DFT results

| Compound | Method | Remark | Result |
|---|---|---|---|
| the reaction C2H2* + O* → CHC* + OH* on W(110) | harmonic transition-state theory on r2SCAN+rVV10//rev-vdW-DF2 | the same calculation in rev-vdW-DF2 missed its lab check on barriers | log10 of the forward rate constant in s⁻¹ at 200 °C, per site at unit coverages -7.0; log10 of the forward rate constant in s⁻¹ at 300 °C, per site at unit coverages -3.5; log10 of the forward rate constant in s⁻¹ at 400 °C, per site at unit coverages -1.0; log10 of the reverse rate coefficient in s⁻¹ per surface site at 300 °C, for unit coverages of the reacting species 7.7 |
| bond scission of adsorbed CCO that gives C2* and O* on molybdenum (111) | harmonic transition-state theory on RPBE//rev-vdW-DF2 | - | log10(k1/s⁻¹), forward step, T = 200 °C 5.5; log10(k1/s⁻¹), forward step, T = 300 °C 6.8; log10(k1/s⁻¹), forward step, T = 400 °C 7.8; log10 of the reverse rate coefficient in s⁻¹ per surface site at 300 °C, for unit coverages of the reacting species -1.2 |